First-principles data

| formula | space group | functional | density [g/cm³] | energy above competing phases [meV/atom] | cohesive energy [eV/atom] |
|---|---|---|---|---|---|
| WIn₆O₁₂ | R3̄, rhombohedral | r2SCAN+rVV10 | 7.62 | 4 | 5.05 |